Calculated properties

We ran a fit to the RPA's screening (on r2SCAN's bands) on AlPO4 (aluminium orthophosphate) (I-42m, No. 121) and found that its range-separation parameter is 1.41 Å⁻¹.